Calculations on AlVNb2O8 (Cm) (magnetic moments reversed on every other (110) plane) with DFT-PBEsol yield a largest on-site spin moment of 1.559 μB and an energy difference E − EFM (reference initialized as FM) of 33.03 meV per V atom. Calculations on Ba2MnO3 (P-3m1) with hybrid DFT (HSE06) yield a magnetic moment per atom of 0.83 μB/atom. Calculations on BaAsO3 (Fm-3m) with DFT-PBEsol yield a ΔHf of -1.94 eV per atom. With PBEsol+DMFT, we obtain for Fe3Co4Si (Cmmm) a largest paramagnetic-state d-shell local moment at long times of 2.482 μB and a highest instantaneous on-site magnetic moment of the d electrons of 2.720 μB.